compound  space group  system  lab value  method  remark  result
Mg2O4Si  P-3m1  gallium on the silicon site (GaSi), 1 of 6 replaced  -  GGA-PBEsol  -  substitution energy 5.64 eV
Pb4S5Sn  I4/m  (110) facet, 6.6 Å slab  -  HSE  -  ionization potential (IP) 4.45 eV
Hf2MgZr  P4mm  (110) facet, 4.4 Å slab  -  r²SCAN  -  ⟨d_NN⟩ 2.948 Å; z_max − z_min of the slab's atomic positions 2.046 Å; minimum interatomic distance 2.928 Å
Au4Cu  I4/mmm  In substituting for Au (next to 8 Au and 4 Cu), 1 in 20  -  r²SCAN  doubtful: the k-mesh, or the interpolation on it, may be too coarse  DOS near E_F (about ±0.4 eV) 0.266 states/eV per atom
LaCoC  P42/mmc  Sr substituting for La, 1 in 8  -  r²SCAN  -  substitution energy 1.33 eV
FeNi5  Amm2  gold on the iron site (AuFe), 1 of 6 replaced  -  r²SCAN  -  DOS near E_F (about ±0.4 eV) 1.063 states/eV per atom; spin polarization near the Fermi level -71.87 %; net spin magnetization integrated over the cell 35.5 μB; largest on-site spin moment 3.078 μB
N3Nb2Ti  P-6m2  phosphorus on the nitrogen site (PN) (next to 6 Nb), 1 of 12 replaced  -  r²SCAN  -  substitution energy 3.17 eV
Ba2Bi2Mg  Cmc21  (110) facet, 4.8 Å slab  -  HSEsol  -  calculated bandgap energy 1.32 eV
stibnite (S3Sb2)  -  gold on the antimony site (AuSb) (5-fold site), 1 of 16 replaced  -  r²SCAN  doubtful: it includes the strain energy of another functional's geometry  substitution energy 1.72 eV
Al2FeMn  Cmcm  -  -  GGA-PBEsol  without LO-TO splitting  highest optical phonon frequency at Γ 397 cm^-1
Ta4Pt2CoNiCu4Al4  I-42m  -  -  HSE  -  formation energy from the elements -0.37 eV/atom
MoS3SeV  -  ultrathin sheet  -  MGGAC  -  DOS near E_F (about ±0.4 eV) 0.517 states/eV per atom
GeIn5S3Se  Cm  -  -  r²SCAN  -  volume 23.0 Å³ per atom
calcite-type BLuO3  -  -  -  HSE  -  calculated bandgap energy 7.01 eV
Ca5Pb3  P63/mcm  silver on the lead site (AgPb), 1 of 12 replaced  -  HSE  doubtful  substitution energy 0.59 eV
AlNbO6Sr2  Fm-3m  -  -  DD-PBE0  -  calculated maximum bandgap in the neighbourhood of the Fermi energy 4.919 eV; calculated energy gap between occupied and unoccupied states 4.919 eV
AlIn2Te4  I-42m  -  -  AM05  -  DOS near E_F (about ±0.4 eV) 0.289 states/eV per atom
TmZnSn2  P4/nmm  -  -  vdW-DF2  -  net spin moment 0.31 μB/atom
Pd4Ni  -  (001) film, about 9 Å thick ({100} on the underlying cubic axes), with Li for the outermost Pd  -  GGA-PBEsol  -  DOS near E_F (about ±0.2 eV) 0.985 states/eV per atom; spin polarization near the Fermi level -54.07 %; largest on-site spin moment 0.596 μB
CrMgO3  R-3  -  -  MACE-MPA-0 (machine-learned potential)  -  incompressibility 160 GPa
Cl6ReTl2  Fm-3m  (111) facet, 11.2 Å slab  -  HISS  not the ground state  net spin moment 0.33 μB/atom
BaIrRhSi2  I-4m2  (100) facet, 6.1 Å slab  -  WC  -  calculated bandgap energy 0.00 eV
beta-LiSn  I41/amd  -  LiSn (P2/m): band gap = 0 eV (metallic, no gap)  r2SCAN+SOC  -  calculated bandgap energy 0.00 eV
Mo3Nb2Ti  Amm2  (110) facet, 7.8 Å slab  -  vdW-DF3-opt2  -  calculated bandgap energy 0.00 eV